DFT results

According to PBEsol, a neutral vacant N site (site 1 of 2) in Al3NAsSb (Cm, No. 8) (36-atom cell, μ_i = μ_i(pure element)) has a defect formation energy of 2.1 eV.
According to r2SCAN, SrPtPoO6 (P312, No. 149) has a theoretical band gap of 1.3 eV.
According to r2SCAN, the (001) surface of HfPtGe (Pnma) (11.5 Å film) has a mean distance to the nearest neighbour of 2.607 Å, a distance between the film's outermost nuclei of 10.15 Å and a shortest distance between two atoms of 2.502 Å.
According to r2SCAN+rVV10, a (110) slab of NiCu3 (P4/mmm, No. 123) (5.3 Å thick) has a work function of 4.9 eV.
At the r2SCAN+D3(BJ) level, BaPdO3 (C2/m) shows a volume of 15 Å³/atom.
According to MACE-MPA-0+D3(BJ) (machine-learned potential), the (110) surface of Ga2AlN3 (C2221) (4.2 Å film) has a surface energy of 3.1 J/m2.
At the rVV10 level, a Sc-for-Hf substitution in HfTe2 (P63mc, No. 186) (1 of 8 replaced) shows a substitution energy of -0.8 eV.
At the PBEsol level, a (11-20) slab of Ti2TaMo3 (P3m1, No. 156) (6.8 Å thick) shows a density of states within about 0.2 eV of the Fermi level of 1.152 states/eV per atom.
At the r2SCAN+SOC level, neutral interstitial Hg in Cs2HgClBr3 (Immm, No. 71) (35-atom cell, μ_i = μ_i(pure element)) (remark: doubtful: it includes the strain energy of another functional's geometry) shows a defect formation energy of 0.6 eV.
At the PBEsol level, a (110) slab of Sc8RuCu2 (C2/m, No. 12) (13.4 Å thick) shows a density of states within about 0.2 eV of the Fermi level of 1.051 states/eV per atom.
At the r2SCAN+D4 level, a (100) slab of Sr2Ag2In (C2/c, No. 15) (5.1 Å thick) (remark: doubtful: it includes the strain energy of another functional's geometry) shows a surface energy of 0.7 J/m2.
At the r2SCAN level, a (10-10) slab of ordered Zr0.5Ti0.5Mn2 (P-3m1, No. 164) (4.1 Å thick) (remark: doubtful) shows a density of states within about 0.2 eV of the Fermi level of 0.797 states/eV per atom, a spin polarisation near the Fermi level of -6.37 % and a largest spin moment on one atom of 3.750 μB.
According to TM, a (110) slab of Sr2In3Bi2 (C2/m, No. 12) (9.5 Å thick) (remark: doubtful: it includes the strain energy of another functional's geometry) has a surface energy of 0.5 J/m2.
According to PBEsol+DMFT, a neutral vacant Ni site (site 2 of 5) in ordered Ni7Ga0.5Al0.5 (P4/mmm, No. 123) (32-site supercell) has a largest lasting moment of a d shell in the paramagnet of 0.283 μB and a largest instantaneous moment of a d shell of 1.040 μB.
According to HSE06, a (100) slab of ordered In0.6Ga0.4As0.4Sb0.6 (I-4m2, No. 119) (6.6 Å thick) (remark: doubtful: it includes the strain energy of another functional's geometry) has a surface energy of 0.5 J/m2.
According to r2SCAN+rVV10, a (100) slab of AlHfNbO6 (P42nm, No. 102) (9.3 Å thick) has an ionization energy of 8.0 eV.
According to LDA, a (010) slab of FeN2 (Pnnm, No. 58) (9.1 Å thick) has a density of states within about 0.2 eV of the Fermi level of 0.685 states/eV per atom, a spin polarisation near the Fermi level of -7.39 % and a largest spin moment on one atom of 0.831 μB.
At the r2SCAN+D3(BJ)-ATM level, neutral interstitial N in La2NTe (Cccm, No. 66) (32-atom cell, μ_i = μ_i(pure element)) (remark: doubtful: it includes the strain energy of another functional's geometry) shows a defect formation energy of -3.0 eV.
At the r2SCAN+D3(BJ)+SOC level, Sc2Cu2In (P4/mbm, No. 127) shows an energy of formation of -0.4 eV/atom.
According to r2SCAN+rVV10, Al3Sc6InGa2N12 (P-1, No. 2) (remark: doubtful: it includes the strain energy of another functional's geometry) has an energy of formation of -1.5 eV/atom.
At the HSE06 level, MgMnBi2S4Cl2 (C2/m) (remark: not the ground state) shows a volume of 23 Å³/atom.
At the MACE-MPA-0 (machine-learned potential) level, Zr2CrN3 (Immm, No. 71) shows an energy of formation of -1.3 eV/atom.
According to PBEsol, a (311) slab of MgPt3 (Pm-3m, No. 221) (10.6 Å thick) has a surface energy of 2.1 J/m2.
According to r2SCAN, a Ni-for-Cr substitution in PdCr2Te4 (I41/amd, No. 141) (1 of 8 replaced) has a substitution energy of 0.5 eV.
At the r2SCAN level, BaNi3 (R-3m) shows a lattice constant a of 4.085 Å, a lattice constant c of 15.94 Å, a density of 6.780 g/cm³, a mean distance to the nearest neighbour of 2.492 Å and a shortest distance between two atoms of 2.368 Å.
According to HSE06, a Bi-for-Si substitution in ordered ZnSn0.5Si0.5N2 (Pmn21, No. 31) (1 of 4 replaced) (remark: doubtful: it includes the strain energy of another functional's geometry) has a substitution energy of 7.2 eV.
According to r2SCAN, a neutral vacant Te site in Sc2SbTe (R3m, No. 160) (28-atom cell, μ_i = μ_i(pure element)) has a defect formation energy of 4.0 eV.
According to MEAM (force field), TiPt5 (Cmmm, No. 65) has a bulk modulus of 264 GPa.
According to HSE06, the (100) surface of CaZnAl (Imm2) (9.0 Å film) (remark: doubtful: it includes the strain energy of another functional's geometry) has a surface energy of 1.1 J/m2.
According to HSE06, a neutral interstitial C atom in Ba5InAl5 (P-6m2, No. 187) (33-site supercell) has a density of states within about 0.4 eV of the Fermi level of 0.525 states/eV per atom.
According to SevenNet-l3i5 (machine-learned potential), the (11-20) surface of LiCrSe2 (R-3m) (11.0 Å film) has a surface energy of 0.6 J/m2.
According to r2SCAN+SOC, a (100) slab of Ru2CuAl3 (P4/nmm, No. 129) (4.2 Å thick) has a density of states within about 0.2 eV of the Fermi level of 0.650 states/eV per atom.